Computed values

r2SCAN+rVV10 gives an O atom (in C5H7O2; bonded to C, and to Si of the surface; O-C 1.27 Å, O-surface Si 1.92 Å) of reacted acetylacetone (enol) (split into C5H7O2 (on Si) and H (on O)) on dehydrated amorphous SiO2 with strained, exposed Si sites and 1.4 free OH/nm² (coverage 0.69 × 10¹⁴ cm⁻²) (remark: one small patch, and a learned potential made the glass; the surface is metastable, as it has a lower form; other products may be lower) a Δz above the uppermost heavy atom of the adsorbate-free surface of -1.0 Å.